{"formula": "gas-phase reaction CH3C(CH2)CH3 → CH3C(CH2)CH2 + H", "xc": "CCSD(T)//PBE0-D3(BJ)", "reaction enthalpy at 298 K [kJ/mol]": 372.1}
{"formula": "the gas-phase dissociative electron attachment e⁻ + Ga(MeCp) → Ga + MeCp⁻", "xc": "B2GP-PLYP-D3(BJ)//ωB97X-D3(BJ)", "remark": "not checked against measurements", "thermochemical threshold energy at 0 K [eV]": 1.98}
{"formula": "Cl⁻ production by DEA to gas-phase MoCl3(NH2) with MoCl2(NH2) as the neutral fragment", "xc": "PBE0-D3(BJ)//ωB97X-D3(BJ)", "remark": "not checked against measurements", "thermochemical threshold energy at 0 K [eV]": -0.14}
{"formula": "monoclinic ZrO2, space group P21/c, with Si substituted on 6.25% of the cation sublattice", "case": "epitaxially strained to the (001) plane of the polar phase at +2% biaxial strain, in its own lowest-energy orientation, single Zr30Si2O64 SQS", "xc": "DFT-LDA", "remark": "not checked against measurements", "shortest edge of the pseudocubic cell [Å]": 5.079, "middle edge of the pseudocubic cell [Å]": 5.104, "longest edge of the pseudocubic cell [Å]": 5.342}
{"formula": "single K atom on free-standing ML 1H-MoS2 with a pair of nearest-neighbour vacant S columns", "case": "at its landing site", "xc": "r²SCAN+rVV10", "Bader charge of K [e]": 0.89, "Hirshfeld moment of K [μB]": 0.00, "net spin moment [μB]": 1, "shortest K-S distance [Å]": 3.38, "shortest K-Mo distance [Å]": 3.67}
{"formula": "Be-doped rock-salt MgO (1 Be replacing Mg in 16 formula units)", "case": "(111) film at +2% biaxial strain, space group Cm, pseudocubic axes a ≤ b ≤ c", "xc": "PBEsol on r²SCAN+rVV10 geometries", "remark": "not checked against measurements", "mean Born effective charge of Mg along a [e]": 1.97, "mean Born effective charge of Mg along b [e]": 1.98, "mean Born effective charge of Mg along c [e]": 1.98, "mean Born effective charge of Be along a [e]": 1.97, "mean Born effective charge of Be along b [e]": 1.98, "mean Born effective charge of Be along c [e]": 1.98}
{"formula": "gas-phase reaction ZnMe(NHMe) → ZnHMe + HN=CH2", "xc": "PBE0-D3(BJ)", "remark": "not checked against measurements", "reaction enthalpy at 298 K [kJ/mol]": 128.6, "reaction entropy at 298 K and 1 bar [J/(mol K)]": 122}
{"formula": "gaseous HfCl2(NMe2)⁺", "case": "singlet, cation of: dichloro(dimethylamido)hafnium", "xc": "ωB97X-D3(BJ)", "Hirshfeld charge on the Hf atom [e]": 1.05, "Hirshfeld charge on each Cl atom [e]": -0.08, "Hirshfeld charge on the dimethylamido ligand [e]": 0.11}
{"formula": "CHC(O)CCO* dissociation into CHC(C)O* and CO* on Ir(211)", "xc": "optB88-vdW//rev-vdW-DF2", "remark": "the same calculation in rev-vdW-DF2 missed its lab check", "activation barrier from the adsorbed reactant [eV]": 0.46}
{"formula": "loss of one H atom from adsorbed Si3H8 to the Ni/Si-terminated NiSi(111) surface, leaving SiH3SiH2SiH2* and H*", "xc": "r²SCAN+rVV10//rev-vdW-DF2", "remark": "the same calculation in rev-vdW-DF2 missed its lab check; the top lies below the separated reactants or products", "activation barrier from the adsorbed reactant [eV]": -0.21, "energy of the transition state relative to the gas-phase reactant [eV]": -0.84}
{"formula": "MoSi2", "sg": "I4/mmm", "case": "Ni migration by the interstitial mechanism", "xc": "r2SCAN meta-GGA", "remark": "not checked against measurements; may not be converged with the cell's size", "solution energy at the highest saddle (against bulk Ni) [eV]": 5.41}
{"formula": "amorphous In-Ga-Zn oxide (In:Ga:Zn = 5:1:6)", "case": "In atom (bonded to 5 O; 3.25 Å from the defect) at an O vacancy holding two H (charge +2; as one H on metal and a hydroxyl; the missing O was bonded to 1 In, 1 Ga and 1 Zn; nearest metals Zn at 1.7 Å, Ga at 2.0 Å, In at 2.8 Å, Zn at 3.3 Å and Zn at 3.3 Å)", "xc": "HSE06 on r²SCAN geometries", "remark": "such values missed their lab check, which had only other elements; a learned potential made the glass", "quadrupole coupling C_Q of ¹¹⁵In [MHz]": 231}
{"formula": "amorphous In-Ga-Zn oxide (In:Ga:Zn = 5:1:3)", "case": "O atom (neighbours Ga at 1.83 Å (which has 3 O), Zn at 1.95 Å (4 O), In at 2.16 Å (6 O); 2.6 Å from the defect) at an O vacancy (charge +1; the missing O was bonded to 1 In, 1 Ga and 1 Zn; nearest metals Ga at 1.6 Å, Zn at 1.7 Å, In at 2.3 Å, Zn at 3.4 Å and In at 3.5 Å)", "xc": "r2SCAN meta-GGA", "remark": "not checked against measurements; a learned potential made the glass; it may ionize in a larger cell; this form is never the stable one in HSE06", "isotropic ¹⁷O hyperfine coupling [MHz]": -46.4, "principal ¹⁷O hyperfine value (smallest in size) [MHz]": -35.7, "principal ¹⁷O hyperfine value (middle in size) [MHz]": -35.9, "principal ¹⁷O hyperfine value (largest in size) [MHz]": -67.5}
{"formula": "polar orthorhombic (Pca21) ZrO2 with Ca on 3.12% of the cation sites and compensating vacancies on 1.56% of the O sites", "case": "(001) film at -3% biaxial strain, one quasi-random Zr31CaO63 cell", "xc": "r²SCAN+rVV10", "density [g/cm³]": 6.144, "effective polar phonon frequency [cm-1]": 324}
{"formula": "Co_5/SiO2(101) (α-cristobalite, 4.9 Si-CH3 nm⁻²)", "case": "minimum-energy configuration found, non-reacted with the surface", "xc": "r²SCAN+rVV10", "remark": "this method missed its lab check; rests on an intact structure that is metastable against reacting with the surface; the reference is hcp Co, though this method puts fcc lower", "energy per atom relative to the bulk metal [eV]": 2.58}
{"formula": "amorphous oxide with a metal composition of In:Ga:Zn = 1:2:1", "case": "O atom (bonded to 3 Ga; 2.92 Å from the defect) at an O vacancy (charge 0; the missing O was bonded to 3 Ga; nearest metals Ga at 1.6 Å, Ga at 1.8 Å, Ga at 2.4 Å, Zn at 2.7 Å and Ga at 3.5 Å)", "xc": "HSE06 on r²SCAN geometries", "remark": "such values missed their lab check; a learned potential made the glass", "quadrupole coupling C_Q of ¹⁷O [MHz]": 5.49}